{"compound": "orthorhombic titanium disilicide (TiSi2)", "space_group": "Fddd, no. 70", "system": "self-supporting film (orientation (010), thickness 0.62 nm), a < b < c, 9 atomic layers thick, both surfaces Si-terminated and cut 0.72 Å above the next Ti layer, ordered N adlayer of 4.9 atoms/nm² on the top surface", "method": "PBEsol on rescaled r²SCAN geometries", "remark": "partly reconstructed from the ideal cut", "DOS(EF) normalised by the number of atoms in the conductor [states/(eV atom)]": 0.589}
{"compound": "cubic platinum dialuminide (PtAl2)", "space_group": "Fm-3m, no. 225", "system": "isolated [100] nanowire with a diameter of 0.82 nm, made, 18-atom Al12Pt6 repeat unit", "method": "PBEsol on rescaled r²SCAN geometries", "g(EF), electronic density of states per atom at the Fermi level [states/(eV atom)]": 0.354}